Computed values

- Sr₂MnO₃ (No. 71): r2SCAN formation energy from the elements -2.66 eV atom⁻¹
- NaTlRhMo₂O₃(PO₄)₃ (No. 11): r²SCAN+U largest atomic magnetic moment 0.44 μ_B, magnetisation μ0M 0.00 T, energy by which FM order is favored over the best competing order -69 meV per magnetic atom
- ordered Hf₀.₂₅Zr₀.₇₅O₂ (No. 2): DD-r²SCANH with spin-orbit coupling Eg^dir − Eg (DD-r2SCANH) 0.06 eV
- Al₂Te₂S (No. 14): r²SCAN+rVV10 ρ 3.74 g/cc, energy above the lowest-energy combination of other phases 48 meV atom⁻¹, cohesion energy 3.84 eV atom⁻¹
- LiInSe₂ (No. 33): HSE06 mean atomic volume 26.4 A^3/atom
- Bi₄Ni₃S₉ (No. 12): r²SCAN+rVV10 mean atomic volume 20.8 A^3/atom
- TaAs (I41md): r²SCAN+rVV10 mean atomic volume 17.2 A^3/atom
- Mg₃W₅Ag₂ (No. 123): r2SCAN formation energy from the elements 0.61 eV atom⁻¹
- Sr3Tc4O12 (Im-3m), element: Na: r2SCAN average binding energy Eb of Na inserted into the lattice voids 2.95 eV, average sodium insertion voltage 2.95 V, volume increase of the Na-filled structure relative to the unfilled host 1.3 %
- TiMo2Ga (Fm-3m): r2SCAN largest atomic magnetic moment 0.50 μ_B, magnetisation μ0M 0.31 T, abs((N_↑ − N_↓)/(N_↑ + N_↓)) at EF 9 %, energy by which FM order is favored over the best competing order 7.6 meV per magnetic atom
- TaW₂Cr₄B₄ (No. 139): a learned potential, on a structure that the potential relaxed and DFT didn't V_MLIP (MLIP-relaxed geometry, not DFT-relaxed) 10.51 A^3/atom, MLIP formation energy (MLIP-relaxed structure, no DFT relaxation) -0.281 eV atom⁻¹, ML-potential decomposition energy (negative if stable, structure relaxed by the potential and not by DFT) 140 meV atom⁻¹
- AlOsO₄ (No. 12): r2SCAN computed Eg 0.36 eV
- HfVO3 (R3c): r²SCAN+U mean atomic volume 11.7 A^3/atom
- Ni₂Pd₇Sb(113) surface (No. 129): r2SCAN γ_surf 1.49 J m⁻²
- ZnSnSiO₅ (No. 67): r²SCAN+rVV10 total magnetic moment per atom 0.00 μB per atom
- TcO3 (Pnma): PBEsol+DMFT at 600 K, paramagnetic mass renormalisation factor within DMFT 1.22, DMFT Sommerfeld coefficient per mole of formula units 4.4 mJ/(mol K²), largest DMFT instantaneous local moment m_inst along the spin quantisation axis 1.68 μ_B, largest long-time local moment (z component, paramagnetic DMFT) 0.21 μ_B, PM-state E_gap (DMFT) 0.0 eV